Computed values

We ran DFT-r2SCAN on HfZr2O [C2/c] and found that its mean Zr–neighbor distance (2 nearest neighbors) is 2.272 Å and its mean Hf–neighbor distance (2 nearest neighbors) is 2.233 Å.